First-principles data

SrCsI3 (Pm-3m, no. 221) was studied in SevenNet-0+D3(BJ) (machine-learned potential), where its polycrystalline P-wave velocity equals 2.296 km/s, its polycrystalline shear wave velocity equals 1.111 km/s and its Debye characteristic temperature from elastic data equals 99.83 K. Within PET-OMat-S (machine-learned potential), ZrTi2N3 (I4/mmm, no. 139) is found to have a formation enthalpy of -1.7 eV/atom.